Simulation summary

| Crystal | Symmetry | Case | Theory | Remark | Result | measured |
|---|---|---|---|---|---|---|
| SrRu2Si | P21/m | - | r²SCAN | - | density ρ 5.86 g/cm^3; signed distance to the hull of all other phases (positive above) 66 meV atom⁻¹; E_coh 5.19 eV per atom; D(EF) 0.43 per eV per atom | - |
| CoNi3Be4 | I4/mmm | - | r²SCAN | - | net magnetic moment μ 0.00 μB/atom | - |
| Cu10W8O29 | C2/m | - | HSE | - | calculated min. direct gap 1.05 eV; calculated fundamental gap including spin–orbit effects 0.87 eV | - |
| Cr2VO5 | Cc | - | r²SCAN+U | - | density ρ 4.87 g/cm^3; signed distance to the hull of all other phases (positive above) 23 meV atom⁻¹ | - |
| PtTiF4 | P-1 | - | r²SCAN+U | the magnetic order is undecided | max. atomic moment 0.20 μB; spontaneous magnetization 0.01 T; magnitude of the spin polarisation P at the Fermi energy 36 %; energy of the lowest non-ferromagnetic order relative to the ferromagnetic state 0.0 meV per magnetic atom | - |
| GaGe3N5 | P-6 | - | r²SCAN | - | density ρ 5.24 g/cm^3; signed distance to the hull of all other phases (positive above) 175 meV atom⁻¹; E_coh 4.37 eV per atom | - |
| lanthanum gallate | R-3 | non-spin-polarized | r²SCAN | - | density ρ 6.48 g/cm^3; E_coh 5.80 eV per atom | LaGaO3 (perovskite, Pnma): density 7.208 g/cm³ (from unit-cell volume) |
| Mn9CoGe4 | I222 | (112) surface | r²SCAN | - | γ_surf 1.34 J/m² | - |
| Ge2Te | P-3m1 | - | r²SCAN+rVV10 | - | formation enthalpy -0.03 eV per atom | - |
| cuprous ferrite | P3m1 | - | r²SCAN+U | - | formation enthalpy -1.05 eV per atom | CuFeO2 (R-3m): formation enthalpy -1.38 eV/atom (single crystal, 298 K) |
| Ti3V2N5 | P2/c | - | r²SCAN | - | G 188 GPa; elastic modulus 460 GPa | - |
| GaSnSbSe5 | P-1 | - | r²SCAN+rVV10 | - | calculated electronic band gap 0.85 eV | - |